Relaxed structures from a DFT study of Ni on W's site beside an adatom of H in free-standing monolayer 2H-WS2

They can include metastable forms and reference structures, such as a clean host or a free molecule. Learned potentials proposed many of the starting structures, and made any amorphous part.

A slab (HNiS72W35, net moment 3 μB), relaxed in HSE06:
109
Lattice="18.9535 0 0 -9.4768 16.4142 0 0 0 19" pbc="T T F"
S 3.15 1.817 7.347
S -0.027 1.969 7.302
S -7.784 15.404 7.304
S 6.325 1.821 7.374
S 9.483 1.823 7.401
S 12.636 1.819 7.428
S -1.604 4.609 7.379
S 1.584 4.623 7.354
S 4.741 4.566 7.373
S 7.899 4.56 7.394
S 11.054 4.557 7.409
S 14.206 4.556 7.412
S -3.165 7.308 7.398
S 0 7.325 7.385
S 3.166 7.319 7.389
S 6.321 7.301 7.402
S 9.474 7.295 7.41
S 12.631 7.293 7.408
S -4.731 10.02 7.4
S -1.57 10.037 7.397
S 1.591 10.046 7.404
S 4.747 10.043 7.42
S 7.894 10.034 7.431
S 11.049 10.025 7.415
S -6.287 12.72 7.383
S -3.134 12.752 7.387
S 0.019 12.769 7.404
S 3.179 12.778 7.437
S -4.68 15.474 7.356
S -1.556 15.496 7.39
S 1.594 15.502 7.418
S 15.781 1.79 7.454
S 6.331 12.785 7.469
S 9.442 12.77 7.458
S 4.761 15.503 7.467
S 8.027 15.576 7.715
Ni 0.364 0.21 8.7
W 4.728 2.729 8.915
W 7.891 2.733 8.947
W -1.602 2.8 8.94
W 1.551 2.789 8.881
W 0 5.5 8.933
W 3.163 5.484 8.932
W 6.312 5.467 8.947
W -7.853 13.626 8.944
W -4.714 13.664 8.936
W -6.285 16.363 8.883
W -3.145 16.41 8.934
W 9.478 0.001 8.962
W 12.625 0 8.997
W 11.048 2.737 8.971
W 14.206 2.746 8.988
W -3.168 5.493 8.959
W 9.472 5.468 8.962
W 12.63 5.473 8.968
W -4.737 8.207 8.963
W -1.578 8.217 8.954
W 1.582 8.218 8.952
W 4.74 8.207 8.962
W 7.894 8.199 8.973
W 11.055 8.201 8.97
W -6.304 10.924 8.962
W -3.149 10.939 8.956
W 0.006 10.946 8.962
W 3.161 10.942 8.979
W 6.313 10.933 8.999
W 9.481 10.929 8.991
W -1.569 13.675 8.953
W 1.58 13.68 8.979
W 4.737 13.678 9.024
W 15.735 0.008 9.079
W 7.875 13.622 9.082
S -0.015 1.834 10.403
S 3.117 1.8 10.431
S -7.897 15.484 10.405
S 6.295 1.822 10.489
S 9.459 1.826 10.519
S 12.618 1.837 10.543
S 4.725 4.541 10.489
S -1.574 4.602 10.508
S 1.579 4.569 10.478
S 7.884 4.551 10.51
S 11.047 4.562 10.525
S 14.211 4.58 10.531
S -3.155 7.308 10.52
S 0.004 7.304 10.507
S 3.156 7.29 10.508
S 6.31 7.278 10.52
S 9.475 7.284 10.527
S 12.637 7.295 10.526
S -4.724 10.026 10.522
S -1.574 10.033 10.518
S 1.575 10.026 10.524
S 4.727 10.009 10.539
S 7.9 10.007 10.546
S 11.072 10.016 10.534
S -6.278 12.749 10.512
S -3.148 12.765 10.509
S -0.005 12.765 10.525
S -4.729 15.498 10.481
S -1.585 15.502 10.509
S 1.556 15.503 10.538
S 15.8 1.877 10.553
S 6.28 12.712 10.599
S 9.525 12.744 10.557
S 3.138 12.755 10.552
S 4.673 15.498 10.597
S 7.824 15.461 10.731
H 7.007 14.99 11.698

A slab (HNiS72W35, net moment 1 μB), relaxed in HSE06:
109
Lattice="18.9535 0 0 -9.4768 16.4142 0 0 0 19" pbc="T T F"
S 12.617 1.826 7.749
S 15.785 1.831 7.728
S -1.579 4.607 7.731
S 4.663 15.475 7.722
S 7.799 15.457 7.731
S 3.21 1.788 7.847
S 6.326 1.817 7.818
S 9.467 1.825 7.779
S 0.013 1.851 7.772
S 1.6 4.554 7.771
S 4.75 4.555 7.803
S 7.899 4.561 7.788
S 11.051 4.567 7.77
S 14.208 4.573 7.752
S -3.163 7.312 7.77
S 0.004 7.302 7.771
S 3.164 7.292 7.779
S 6.324 7.297 7.785
S 9.48 7.304 7.786
S 12.633 7.309 7.779
S -4.743 10.049 7.802
S -1.59 10.04 7.784
S 1.571 10.027 7.774
S 4.734 10.02 7.775
S 7.912 10.037 7.794
S 11.064 10.045 7.811
S 3.133 12.75 7.762
S 6.293 12.736 7.751
S -3.184 12.783 7.83
S -0.021 12.764 7.783
S 9.529 12.789 7.843
S -1.598 15.499 7.8
S 1.548 15.495 7.765
S -6.33 12.804 7.873
S -4.777 15.514 7.877
S -8.094 15.627 8.219
Ni 18.435 0.244 9.163
W 9.474 0 9.34
W 11.058 2.738 9.324
W 14.208 2.737 9.294
W -1.572 2.798 9.275
W -3.16 5.476 9.313
W -0.001 5.471 9.321
W 3.158 5.481 9.346
W 6.328 5.48 9.349
W 9.481 5.476 9.339
W 12.637 5.475 9.324
W -4.737 8.207 9.341
W -1.579 8.209 9.332
W 1.583 8.207 9.333
W 4.737 8.206 9.339
W 7.899 8.21 9.345
W -0.003 10.939 9.34
W 3.151 10.935 9.329
W 6.306 10.936 9.336
W 7.859 13.61 9.322
W 1.568 13.673 9.328
W 4.713 13.671 9.31
W 3.136 16.412 9.309
W 6.234 16.373 9.263
W 4.766 2.747 9.386
W 7.911 2.743 9.354
W 1.673 2.758 9.354
W 11.059 8.207 9.351
W -6.31 10.936 9.385
W -3.155 10.941 9.363
W 9.481 10.941 9.374
W -4.734 13.683 9.426
W -1.576 13.679 9.363
W -3.139 16.41 9.388
W 3.223 0.056 9.507
W -7.868 13.643 9.494
S -0.002 1.728 10.728
S 7.895 15.517 10.749
S 15.805 1.811 10.818
S 6.358 1.838 10.934
S 9.497 1.827 10.898
S 12.645 1.825 10.867
S 14.22 4.548 10.868
S -1.581 4.562 10.876
S 1.571 4.574 10.906
S 4.751 4.594 10.916
S 7.911 4.57 10.906
S 11.066 4.558 10.886
S -3.154 7.286 10.886
S 0.001 7.29 10.884
S 3.156 7.302 10.901
S 6.319 7.303 10.903
S 9.478 7.293 10.903
S 12.642 7.284 10.897
S -4.722 10.007 10.921
S -1.569 10.019 10.904
S 1.579 10.026 10.893
S 4.728 10.029 10.895
S 7.882 10.025 10.908
S 11.055 10.011 10.929
S -3.129 12.751 10.94
S 0.011 12.758 10.903
S 3.149 12.762 10.881
S 6.276 12.762 10.892
S 9.43 12.753 10.949
S -1.548 15.5 10.924
S 1.58 15.5 10.886
S 4.708 15.494 10.868
S 3.204 1.9 10.986
S -6.27 12.7 10.999
S -4.65 15.507 11.004
H -8.792 15.986 11.171
S -7.603 15.363 11.278

A slab (HNiS72W35, net moment 3 μB), relaxed in HSE06:
109
Lattice="18.9535 0 0 -9.4768 16.4142 0 0 0 19" pbc="T T F"
S 15.802 1.819 7.748
S 0.028 1.969 7.714
S 7.785 15.405 7.714
S 6.314 1.817 7.837
S 9.468 1.823 7.803
S 12.626 1.822 7.773
S -1.584 4.624 7.757
S 1.605 4.606 7.787
S 4.747 4.551 7.82
S 7.897 4.556 7.812
S 11.053 4.561 7.794
S 14.212 4.568 7.773
S -3.166 7.319 7.79
S 0.001 7.323 7.789
S 3.166 7.306 7.802
S 6.323 7.292 7.811
S 9.48 7.297 7.812
S 12.632 7.303 7.803
S -4.745 10.046 7.824
S -1.59 10.047 7.807
S 1.571 10.036 7.799
S 4.732 10.019 7.802
S 7.908 10.028 7.82
S 11.06 10.038 7.837
S 6.291 12.721 7.787
S -3.181 12.779 7.849
S -0.019 12.768 7.807
S 3.136 12.751 7.789
S -1.596 15.501 7.824
S 1.555 15.496 7.79
S 4.68 15.474 7.757
S 3.17 1.78 7.875
S -6.33 12.791 7.888
S 9.52 12.778 7.874
S -4.766 15.5 7.888
S -8.034 15.581 8.16
Ni 18.575 0.219 9.104
W 11.062 2.733 9.347
W 14.224 2.731 9.315
W -1.556 2.791 9.285
W -3.163 5.486 9.334
W 0.001 5.499 9.339
W 12.64 5.468 9.347
W 4.715 13.664 9.338
W 3.144 16.411 9.334
W 6.281 16.366 9.285
W 6.332 -0.001 9.407
W 9.477 0 9.364
W 4.747 2.743 9.4
W 7.905 2.737 9.376
W 1.605 2.803 9.354
W 3.169 5.493 9.366
W 6.323 5.473 9.373
W 9.481 5.469 9.364
W -4.739 8.207 9.364
W -1.581 8.217 9.355
W 1.579 8.217 9.357
W 4.738 8.207 9.366
W 7.899 8.202 9.373
W 11.059 8.2 9.376
W -6.311 10.931 9.407
W -3.158 10.941 9.386
W -0.004 10.945 9.364
W 3.15 10.938 9.357
W 6.304 10.923 9.366
W 9.475 10.931 9.4
W 7.852 13.623 9.353
W -4.735 13.676 9.443
W -1.577 13.679 9.385
W 1.57 13.675 9.355
W 3.223 0.004 9.512
W 11.084 13.621 9.512
S 0.013 1.849 10.82
S 15.831 1.803 10.833
S 7.883 15.48 10.818
S 9.496 1.826 10.921
S 12.657 1.822 10.889
S 14.227 4.542 10.889
S -1.583 4.572 10.883
S 1.575 4.607 10.917
S 4.744 4.582 10.938
S 7.908 4.563 10.929
S 11.069 4.552 10.91
S -3.156 7.29 10.91
S -0.003 7.305 10.911
S 3.156 7.31 10.925
S 6.318 7.295 10.929
S 9.479 7.284 10.929
S 12.643 7.277 10.921
S -4.724 10.005 10.944
S -1.572 10.024 10.929
S 1.576 10.033 10.92
S 4.724 10.026 10.925
S 7.881 10.015 10.938
S 6.275 12.747 10.917
S 0.009 12.763 10.928
S 3.149 12.765 10.911
S -1.55 15.502 10.944
S 1.586 15.502 10.91
S 4.726 15.499 10.883
S 6.34 1.838 10.952
S 3.154 1.878 10.973
S 11.055 10.005 10.952
S -6.268 12.694 11.02
S 9.427 12.743 10.972
S -3.13 12.75 10.962
S -4.65 15.495 11.02
H -8.78 16.017 11.144
S -7.62 15.342 11.286

A slab (HNiS72W35, net moment 1 μB), relaxed in HSE06:
109
Lattice="18.9535 0 0 -9.4768 16.4142 0 0 0 19" pbc="T T F"
S 3.152 1.819 7.343
S -0.018 1.974 7.295
S 1.587 4.63 7.346
S -7.781 15.413 7.298
S -4.681 15.475 7.349
S 6.326 1.822 7.367
S 9.483 1.822 7.393
S 12.637 1.815 7.42
S 15.786 1.787 7.448
S -1.601 4.604 7.375
S 4.741 4.568 7.367
S 7.899 4.56 7.386
S 11.055 4.555 7.399
S 14.207 4.552 7.404
S -3.165 7.306 7.389
S -0.001 7.324 7.378
S 3.166 7.32 7.383
S 6.32 7.301 7.395
S 9.472 7.295 7.402
S 12.63 7.292 7.398
S -4.735 10.021 7.39
S -1.572 10.037 7.388
S 1.589 10.046 7.397
S 4.744 10.042 7.415
S 7.89 10.033 7.424
S 11.043 10.026 7.408
S -6.293 12.727 7.377
S -3.137 12.753 7.379
S 0.017 12.768 7.396
S 3.177 12.776 7.432
S -1.557 15.496 7.382
S 1.594 15.501 7.411
S 6.325 12.779 7.466
S 9.445 12.773 7.456
S 4.763 15.501 7.467
S 8.054 15.574 7.753
Ni 0.378 0.239 8.699
W 4.73 2.732 8.909
W 7.892 2.733 8.939
W -1.602 2.794 8.936
W 1.554 2.799 8.876
W 0.001 5.501 8.927
W 3.163 5.487 8.927
W 6.313 5.467 8.94
W -1.58 8.217 8.946
W 1.58 8.218 8.946
W -3.152 10.939 8.946
W -7.855 13.619 8.945
W -4.717 13.667 8.929
W -1.57 13.675 8.945
W -6.282 16.365 8.878
W -3.145 16.41 8.927
W 9.477 0 8.954
W 12.623 -0.001 8.991
W 11.05 2.736 8.962
W 14.207 2.741 8.98
W -3.168 5.491 8.951
W 9.472 5.467 8.953
W 12.631 5.472 8.958
W -4.739 8.206 8.952
W 4.738 8.206 8.957
W 7.894 8.198 8.966
W 11.055 8.2 8.96
W -6.307 10.926 8.953
W 0.003 10.945 8.954
W 3.158 10.941 8.974
W 6.31 10.927 8.996
W 9.474 10.927 8.987
W 1.578 13.679 8.973
W 4.734 13.673 9.022
W 15.74 0.006 9.081
W 7.862 13.618 9.083
S -0.006 1.838 10.4
S 3.121 1.803 10.426
S -7.897 15.486 10.399
S 6.297 1.822 10.482
S 9.46 1.825 10.51
S 12.617 1.837 10.536
S 4.726 4.542 10.483
S -1.574 4.599 10.5
S 1.581 4.576 10.476
S 7.886 4.551 10.502
S 11.048 4.561 10.516
S 14.211 4.578 10.521
S -3.157 7.307 10.511
S 0.001 7.305 10.5
S 3.154 7.291 10.503
S 6.31 7.277 10.513
S 9.476 7.283 10.518
S 12.637 7.293 10.516
S -4.727 10.026 10.511
S -1.578 10.033 10.509
S 1.571 10.026 10.518
S 4.722 10.006 10.535
S 7.897 10.003 10.543
S 11.07 10.014 10.525
S -6.277 12.749 10.506
S -3.15 12.764 10.5
S -0.009 12.764 10.517
S 3.133 12.753 10.548
S -4.729 15.498 10.476
S -1.585 15.502 10.501
S 1.554 15.502 10.532
S 15.8 1.878 10.55
S 6.272 12.704 10.601
S 9.527 12.741 10.554
S 4.669 15.497 10.593
S 7.821 15.454 10.733
H 7.007 14.99 11.705

A slab (HNiS72W35, charge -1), relaxed in r2SCAN+rVV10:
109
Lattice="19.0199 0 0 -9.5099 16.4717 0 0 0 19" pbc="T T F"
S 3.177 1.833 7.31
S 6.353 1.825 7.344
S -0.011 1.907 7.315
S -1.603 4.595 7.341
S 1.588 4.639 7.312
S 4.758 4.588 7.344
S -6.331 12.784 7.341
S -7.863 15.507 7.315
S -4.698 15.525 7.312
S 9.517 1.825 7.374
S 12.673 1.818 7.404
S 15.806 1.799 7.416
S 7.928 4.576 7.366
S 11.093 4.571 7.381
S 14.256 4.571 7.388
S -3.175 7.326 7.368
S -0.003 7.341 7.359
S 3.175 7.344 7.362
S 6.34 7.328 7.374
S 9.506 7.32 7.381
S 12.677 7.318 7.378
S -4.752 10.058 7.368
S -1.578 10.069 7.366
S 1.596 10.081 7.376
S 4.762 10.084 7.392
S 7.912 10.064 7.404
S 11.088 10.059 7.388
S -3.153 12.797 7.359
S 0.019 12.812 7.376
S 3.199 12.827 7.415
S 6.369 12.846 7.448
S 9.462 12.787 7.416
S -1.561 15.548 7.362
S 1.605 15.552 7.392
S 4.801 15.563 7.448
S 8.17 15.697 7.785
Ni 0.512 0.295 8.717
W 1.575 2.819 8.849
W -6.28 16.425 8.85
W 4.753 2.743 8.887
W 7.92 2.74 8.922
W 11.084 2.744 8.949
W 17.343 2.793 8.922
W -3.164 5.504 8.934
W 0.001 5.501 8.906
W 3.167 5.501 8.908
W 6.334 5.487 8.922
W 9.506 5.487 8.937
W 12.674 5.493 8.943
W -4.753 8.236 8.936
W -1.588 8.242 8.927
W 1.585 8.244 8.927
W 4.753 8.238 8.939
W 7.919 8.225 8.949
W 11.095 8.228 8.943
W -6.324 10.978 8.935
W -3.165 10.974 8.928
W 0.003 10.982 8.936
W 11.091 13.622 8.922
W -4.745 13.72 8.907
W -1.577 13.721 8.927
W -3.161 16.463 8.908
W 0.002 16.467 8.938
W 14.246 2.751 8.968
W 3.171 10.981 8.957
W 6.33 10.979 8.977
W 9.506 10.96 8.968
W 1.586 13.726 8.957
W 4.766 13.732 9.006
W 3.164 16.462 8.976
W 15.805 0.045 9.064
W 7.943 13.663 9.064
S -0.011 1.739 10.299
S -8.008 15.591 10.3
S 3.143 1.814 10.407
S 6.32 1.826 10.466
S 9.491 1.828 10.499
S 12.653 1.838 10.526
S -1.572 4.595 10.496
S 1.579 4.577 10.467
S 4.742 4.559 10.466
S 7.912 4.567 10.488
S 11.086 4.578 10.505
S 14.261 4.601 10.507
S -3.165 7.328 10.498
S 0 7.32 10.481
S 3.163 7.314 10.487
S 6.329 7.304 10.499
S 9.509 7.31 10.505
S 12.683 7.321 10.503
S 4.742 10.048 10.521
S 7.919 10.037 10.526
S 11.116 10.048 10.508
S -4.745 10.065 10.498
S -1.584 10.065 10.494
S 1.578 10.06 10.504
S -6.316 12.811 10.496
S -3.169 12.81 10.481
S -0.008 12.806 10.504
S 3.155 12.802 10.532
S -4.756 15.549 10.468
S -1.593 15.553 10.487
S 1.564 15.553 10.52
S 15.825 1.894 10.555
S 6.32 12.767 10.583
S 9.554 12.756 10.556
S 4.708 15.56 10.582
S 7.893 15.537 10.703
H 7.089 15.073 11.69

A slab (HNiS72W35, charge -1, net moment 2 μB), relaxed in r2SCAN+rVV10:
109
Lattice="19.0199 0 0 -9.5099 16.4717 0 0 0 19" pbc="T T F"
S 3.201 1.846 7.323
S 0.014 1.919 7.318
S -1.591 4.608 7.343
S 1.6 4.641 7.321
S -7.896 15.534 7.342
S -4.717 15.538 7.328
S 6.361 1.829 7.352
S 9.523 1.824 7.375
S 12.686 1.813 7.399
S 15.85 1.777 7.422
S 4.768 4.593 7.35
S 7.935 4.576 7.369
S 11.101 4.568 7.381
S 14.266 4.558 7.384
S -3.176 7.325 7.371
S -0.002 7.345 7.359
S 3.176 7.345 7.362
S 6.344 7.328 7.376
S 9.511 7.32 7.382
S 12.679 7.315 7.378
S -4.76 10.063 7.373
S -1.587 10.07 7.369
S 1.585 10.077 7.377
S 4.752 10.074 7.39
S 7.913 10.063 7.403
S 11.085 10.062 7.391
S -6.342 12.798 7.355
S -3.164 12.802 7.366
S 0.005 12.809 7.378
S 3.174 12.811 7.409
S 6.339 12.817 7.438
S 9.464 12.798 7.421
S -1.571 15.549 7.365
S 1.59 15.547 7.392
S 4.757 15.536 7.433
S 8.058 15.626 7.747
Ni 0.514 0.338 8.77
W 7.931 2.743 8.927
W 11.096 2.739 8.948
W -1.606 2.805 8.912
W 1.62 2.827 8.868
W 4.768 2.753 8.9
W -3.166 5.497 8.933
W 0.006 5.511 8.911
W 3.175 5.511 8.913
W 6.344 5.491 8.926
W 9.513 5.486 8.939
W 12.684 5.486 8.942
W -4.756 8.236 8.937
W -1.588 8.242 8.93
W 1.584 8.244 8.93
W 4.752 8.236 8.94
W 7.924 8.226 8.949
W 11.098 8.227 8.944
W -6.334 10.983 8.94
W -3.172 10.977 8.932
W -0.006 10.98 8.939
W -4.753 13.726 8.917
W -1.585 13.722 8.932
W 11.088 13.653 8.931
W -6.279 16.463 8.875
W -3.163 16.465 8.916
W -0.003 16.467 8.941
W 14.265 2.736 8.961
W 3.16 10.973 8.957
W 6.319 10.964 8.975
W 9.502 10.964 8.969
W 1.574 13.718 8.957
W 4.736 13.71 9
W 6.27 16.44 9.041
W 3.152 16.46 8.974
W 7.903 13.644 9.053
S 0.015 1.795 10.345
S -8.011 15.607 10.328
S 3.174 1.836 10.437
S 6.335 1.83 10.475
S 9.502 1.828 10.501
S 12.671 1.834 10.524
S 15.871 1.855 10.522
S -1.566 4.6 10.493
S 1.592 4.595 10.475
S 4.754 4.573 10.475
S 7.923 4.57 10.492
S 11.096 4.574 10.504
S 14.271 4.581 10.506
S -3.167 7.324 10.497
S -0.001 7.326 10.487
S 3.165 7.319 10.493
S 6.335 7.307 10.501
S 9.513 7.31 10.506
S 12.686 7.316 10.503
S 4.733 10.041 10.523
S 7.918 10.037 10.527
S 11.109 10.05 10.51
S -4.753 10.066 10.501
S -1.592 10.065 10.498
S 1.569 10.057 10.507
S -6.327 12.818 10.501
S -3.176 12.812 10.488
S -0.018 12.804 10.508
S 3.136 12.789 10.536
S 1.555 15.549 10.521
S -4.756 15.558 10.478
S -1.596 15.554 10.494
S 6.293 12.745 10.579
S 9.544 12.768 10.551
S 4.679 15.536 10.578
S 7.856 15.497 10.683
H 7.062 15.044 11.682

A slab (HNiS72W35, charge -1), relaxed in r2SCAN+rVV10:
109
Lattice="19.0199 0 0 -9.5099 16.4717 0 0 0 19" pbc="T T F"
S 15.838 1.837 7.72
S 0.007 1.904 7.734
S -1.589 4.639 7.721
S 4.698 15.528 7.721
S 7.865 15.514 7.734
S 3.209 1.784 7.847
S 6.342 1.816 7.821
S 9.499 1.825 7.783
S 12.663 1.827 7.751
S 1.603 4.586 7.757
S 4.761 4.565 7.804
S 7.923 4.571 7.792
S 11.089 4.579 7.773
S 14.259 4.591 7.751
S -3.175 7.346 7.769
S 0.005 7.339 7.769
S 3.176 7.322 7.78
S 6.344 7.318 7.789
S 9.513 7.324 7.791
S 12.678 7.332 7.782
S -4.76 10.087 7.804
S -1.594 10.082 7.786
S 1.58 10.068 7.776
S 4.757 10.059 7.78
S 7.937 10.065 7.803
S 11.108 10.071 7.82
S -3.2 12.828 7.835
S -0.018 12.811 7.786
S 3.157 12.798 7.769
S 6.34 12.789 7.757
S 9.57 12.8 7.846
S 1.56 15.548 7.769
S -1.607 15.55 7.805
S -6.368 12.854 7.878
S -4.806 15.559 7.878
S -8.173 15.7 8.245
Ni 18.502 0.299 9.136
W 11.097 2.742 9.33
W 14.262 2.746 9.295
W -1.586 2.824 9.262
W 1.676 2.792 9.346
W -3.169 5.504 9.315
W -0.002 5.499 9.319
W 3.163 5.502 9.348
W 9.513 5.489 9.347
W 12.683 5.49 9.329
W -4.753 8.239 9.347
W -1.584 8.244 9.336
W 1.589 8.241 9.338
W 4.754 8.236 9.347
W 0 10.981 9.346
W 3.167 10.975 9.337
W 6.327 10.981 9.348
W 7.93 13.624 9.345
W 1.578 13.721 9.336
W 4.747 13.723 9.318
W 6.272 16.433 9.262
W -0.002 16.468 9.348
W 3.159 16.464 9.315
W 4.773 2.747 9.389
W 7.935 2.745 9.36
W 6.345 5.493 9.355
W 7.925 8.23 9.355
W 11.1 8.228 9.36
W -6.325 10.977 9.394
W -3.167 10.979 9.371
W 9.517 10.965 9.388
W -4.761 13.729 9.434
W -1.582 13.725 9.371
W -3.16 16.46 9.395
W 3.218 0.036 9.508
W 11.088 13.667 9.509
S 0.002 1.759 10.723
S 7.989 15.59 10.723
S 15.866 1.821 10.819
S 6.371 1.838 10.943
S 9.529 1.829 10.908
S 12.695 1.828 10.874
S -1.584 4.582 10.879
S 1.571 4.599 10.912
S 4.759 4.602 10.923
S 7.934 4.579 10.916
S 11.106 4.569 10.896
S 14.274 4.563 10.874
S -3.163 7.315 10.896
S 0 7.321 10.891
S 3.166 7.328 10.909
S 6.337 7.322 10.914
S 9.511 7.311 10.915
S 12.69 7.304 10.908
S -4.737 10.043 10.934
S 7.904 10.049 10.922
S 11.103 10.035 10.942
S -1.573 10.057 10.915
S 1.587 10.065 10.904
S 4.746 10.065 10.909
S 0.013 12.805 10.915
S 3.171 12.811 10.891
S 6.313 12.812 10.912
S -1.556 15.552 10.935
S 1.593 15.553 10.896
S 4.75 15.552 10.878
S 3.195 1.895 10.983
S -6.303 12.747 11.016
S -3.145 12.796 10.951
S 9.466 12.757 10.983
S -4.681 15.556 11.016
H -8.848 16.091 11.13
S -7.684 15.418 11.28

A slab (HNiS72W35, charge -1, net moment 2 μB), relaxed in r2SCAN+rVV10:
109
Lattice="19.0199 0 0 -9.5099 16.4717 0 0 0 19" pbc="T T F"
S 7.774 15.448 7.697
S 9.506 1.83 7.818
S 12.673 1.829 7.788
S 15.865 1.826 7.771
S 0.036 1.887 7.796
S -1.576 4.611 7.788
S 1.611 4.581 7.821
S 4.768 4.574 7.846
S 7.931 4.578 7.83
S 11.097 4.582 7.812
S 14.27 4.583 7.796
S -3.171 7.335 7.815
S 0.003 7.327 7.818
S 3.174 7.319 7.824
S 6.347 7.323 7.83
S 9.517 7.33 7.829
S 12.681 7.333 7.822
S -4.763 10.087 7.843
S -1.598 10.074 7.827
S 1.572 10.059 7.817
S 4.746 10.05 7.817
S 7.938 10.072 7.834
S -0.025 12.805 7.822
S 3.137 12.788 7.799
S 6.304 12.764 7.795
S 1.552 15.545 7.802
S 4.679 15.523 7.761
S -1.604 15.553 7.837
S 3.214 1.807 7.89
S 6.35 1.825 7.856
S 11.102 10.085 7.852
S -3.197 12.827 7.866
S 9.554 12.84 7.876
S -6.359 12.859 7.905
S -4.792 15.57 7.904
S -8.118 15.701 8.229
Ni 18.529 0.17 9.138
W 14.275 2.736 9.337
W -1.545 2.776 9.325
W 4.72 13.709 9.35
W 6.28 16.413 9.299
W 3.146 16.463 9.349
W 11.105 2.744 9.366
W 1.672 2.779 9.411
W 4.785 2.757 9.43
W 7.943 2.75 9.397
W -3.165 5.493 9.363
W 0.005 5.494 9.375
W 3.173 5.505 9.397
W 6.354 5.5 9.396
W 9.52 5.494 9.385
W 12.69 5.49 9.37
W -4.752 8.238 9.388
W -1.584 8.239 9.381
W 1.586 8.236 9.383
W 4.753 8.234 9.388
W 7.93 8.24 9.392
W 11.101 8.239 9.396
W -6.335 10.985 9.427
W -3.17 10.981 9.407
W -0.007 10.977 9.386
W 3.157 10.971 9.376
W 6.323 10.965 9.382
W 9.51 10.987 9.415
W -1.584 13.726 9.404
W 1.57 13.718 9.371
W 7.876 13.674 9.356
W -3.153 16.466 9.428
W -0.002 16.469 9.382
W 3.241 0.052 9.54
W -7.909 13.71 9.523
W -4.754 13.738 9.462
S 7.879 15.54 10.831
S 0.026 1.805 10.867
S 9.536 1.831 10.943
S 12.7 1.824 10.912
S 15.88 1.797 10.861
S -1.581 4.565 10.923
S 11.112 4.57 10.934
S 14.279 4.553 10.917
S -3.165 7.31 10.939
S -0.001 7.319 10.941
S 12.689 7.309 10.946
S 1.58 10.063 10.946
S 4.74 10.063 10.947
S 3.154 12.805 10.931
S 6.294 12.8 10.93
S 4.725 15.545 10.904
S 1.586 15.551 10.931
S 6.382 1.842 10.98
S 3.215 1.902 11.027
S 1.586 4.601 10.964
S 4.773 4.607 10.968
S 7.944 4.584 10.955
S 3.168 7.33 10.955
S 6.345 7.329 10.954
S 9.516 7.319 10.952
S -4.744 10.049 10.969
S -1.58 10.057 10.955
S 7.913 10.064 10.958
S 11.092 10.056 10.974
S -6.305 12.767 11.038
S -3.147 12.8 10.984
S 0.006 12.804 10.951
S 9.458 12.814 10.985
S -4.671 15.56 11.049
S -1.555 15.554 10.969
H -8.822 16.158 11.107
S -7.675 15.454 11.303

A slab (HNiS72W35, charge -1, net moment 4 μB), relaxed in r2SCAN+rVV10:
109
Lattice="19.0199 0 0 -9.5099 16.4717 0 0 0 19" pbc="T T F"
S 3.185 1.837 7.345
S -0.017 1.944 7.308
S -7.833 15.483 7.307
S 6.354 1.829 7.377
S 9.52 1.828 7.403
S 12.686 1.82 7.429
S -1.601 4.609 7.386
S 1.59 4.619 7.361
S 4.762 4.587 7.377
S 7.931 4.578 7.396
S 11.098 4.572 7.411
S 14.263 4.563 7.416
S -3.175 7.326 7.403
S -0.002 7.34 7.39
S 3.172 7.337 7.39
S 6.343 7.329 7.402
S 9.509 7.324 7.411
S 12.677 7.318 7.411
S -4.752 10.057 7.403
S -1.582 10.067 7.399
S 1.588 10.074 7.404
S 4.754 10.072 7.417
S 7.92 10.075 7.429
S 11.084 10.069 7.416
S -6.318 12.779 7.386
S -3.153 12.798 7.39
S 0.009 12.808 7.404
S 3.175 12.813 7.434
S -4.713 15.538 7.36
S -1.569 15.549 7.391
S 1.591 15.551 7.418
S 15.851 1.784 7.459
S 6.332 12.821 7.456
S 9.472 12.834 7.458
S 4.76 15.544 7.457
S 8.028 15.615 7.714
Ni 0.347 0.199 8.724
W 4.756 2.745 8.925
W -1.583 2.793 8.949
W 1.596 2.777 8.894
W 0.001 5.508 8.943
W 3.17 5.501 8.941
W -7.882 13.704 8.949
W -4.738 13.717 8.943
W -6.306 16.463 8.894
W -3.159 16.465 8.941
W 7.925 2.744 8.953
W 11.092 2.743 8.976
W 14.264 2.744 8.994
W -3.173 5.502 8.968
W 6.339 5.49 8.953
W 9.509 5.489 8.967
W 12.68 5.49 8.974
W -4.754 8.235 8.97
W -1.585 8.241 8.962
W 1.584 8.24 8.959
W 4.751 8.233 8.966
W 7.922 8.233 8.976
W 11.095 8.235 8.974
W -6.33 10.971 8.968
W -3.164 10.977 8.962
W -0.001 10.979 8.967
W 3.162 10.974 8.982
W 6.325 10.969 8.999
W 9.51 10.98 8.993
W -1.581 13.722 8.959
W 1.576 13.722 8.983
W 4.737 13.715 9.024
W -0.004 16.469 8.966
W 3.153 16.463 9
W 7.87 13.668 9.075
W 6.263 16.452 9.075
S -0.005 1.809 10.417
S -7.943 15.561 10.417
S 3.158 1.822 10.462
S 6.328 1.828 10.501
S 9.497 1.83 10.528
S -1.573 4.601 10.521
S 1.588 4.57 10.492
S 4.748 4.565 10.501
S 7.917 4.57 10.519
S 11.09 4.576 10.534
S 14.266 4.585 10.541
S -3.166 7.327 10.531
S 0.003 7.323 10.519
S 3.164 7.312 10.519
S 6.334 7.308 10.527
S 9.509 7.315 10.534
S 12.681 7.32 10.535
S 4.737 10.041 10.546
S -4.747 10.064 10.531
S -1.585 10.065 10.528
S 1.574 10.056 10.534
S 11.105 10.061 10.54
S -6.311 12.807 10.52
S -3.166 12.811 10.519
S -0.013 12.805 10.534
S -4.756 15.56 10.493
S -1.595 15.554 10.52
S 1.555 15.552 10.546
S 12.667 1.836 10.552
S 15.87 1.861 10.556
S 7.925 10.051 10.551
S 6.286 12.749 10.606
S 3.138 12.791 10.56
S 9.547 12.812 10.556
S 4.675 15.539 10.607
S 7.841 15.507 10.733
H 7.012 15.028 11.693
